Calculated properties

1. SrSF (Cmce, #64): DFT-HSE06 calculated lowest direct bandgap 3.39 eV
2. Zr2N2Te (C2/c, #15): DFT-HSE06 calculated lowest direct bandgap 1.29 eV, calculated band gap with SOC 1.21 eV
3. VSbO5 (P2_1/c, #14): DFT-HSE06 calculated lowest direct bandgap 2.58 eV, calculated band gap with SOC 2.59 eV
4. ordered Ba0.5Sr1.5Hf0.5Ti0.5O4 (Amm2, #38): DFT-HSE06 calculated lowest direct bandgap 4.13 eV, calculated band gap with SOC 4.11 eV
5. BiKO3 (Pn-3, #201): DFT-HSE06 calculated lowest direct bandgap 2.23 eV, calculated band gap with SOC 2.18 eV, density 5.88 g/cc, energy relative to competing phases 14 meV atom⁻¹; vs measured: BiKO3 (phase not stated): band gap = 2.04 eV
6. K3MoF6 (Ia-3): DFT-r2SCAN calculated lowest direct bandgap 2.35 eV
7. GaHoPO (P6_3/mmc, #194): DFT-HSE06 (remark: 4f levels left out) calculated lowest direct bandgap 2.70 eV, calculated band gap with SOC 2.07 eV
8. Ca2GaAlO5 (Pnma): DFT-HSE06 calculated lowest direct bandgap 4.56 eV, density 4.02 g/cc, energy relative to competing phases 29 meV atom⁻¹
9. Cs2TiO3 (Cmcm): r²SCAN+rVV10 calculated lowest direct bandgap 3.95 eV
10. half-Heusler YPdSb (F-43m): DFT-HSE06 calculated lowest direct bandgap 1.31 eV, calculated band gap with SOC 0.33 eV
11. Ba3SrCaO(O2)4 (P4/nmm): DFT-HSE06 calculated lowest direct bandgap 4.01 eV
12. Rb2SeS4 (C2, #5): HSE06+D3 calculated lowest direct bandgap 2.42 eV, calculated band gap with SOC 2.40 eV, density 2.93 g/cc, energy relative to competing phases 84 meV atom⁻¹
13. Ba2Sr2Ni8V8O31F (P1): r²SCAN+U calculated lowest direct bandgap 1.38 eV, calculated band gap with SOC 1.37 eV
14. Zr2GeO6 (C2/c): DFT-HSE06 calculated lowest direct bandgap 5.75 eV
15. SrMo2O7 (P-1): DFT-HSE06 calculated lowest direct bandgap 3.77 eV
16. TiCr2O8 (P2_13, #198): DFT-HSE06 calculated lowest direct bandgap 3.27 eV